GGA-PBEsol gives Ir at the Ta position (IrTa) in wolframite-type indium tantalate (1 in 4) a substitutional energy of 8.63 eV.
vdW-DF-cx predicts that Ag at the Au position (AgAu) (next to 6 Au and 4 Pt) in CaPt4Au8 [C2/m] (1 in 16) (remark: doubtful: it includes the strain energy of another functional's geometry) has a substitutional energy of 0.06 eV.
r²SCAN gives Pb at the Bi position (PbBi) (site 2 of 3) in AgBi3O4Br2 [Amm2] (1 in 9) a substitutional energy of 1.05 eV.
GGA-PBEsol gives Hg at the In position (HgIn) in HfPdIn [P31m] (1 in 9) a substitutional energy of 0.22 eV.